PBEsol predicts that monoclinic ZrTiGe2Si2 [C2] (remark: without LO-TO splitting) has a highest-frequency Γ mode without LO–TO splitting of 379 cm^-1.
r2SCAN gives hexagonal Mg3N2 [P63/mmc] (-1.5% biaxial strain in the (0001) plane) (remark: without LO-TO splitting) a highest-frequency Γ mode without LO–TO splitting of 684 cm^-1.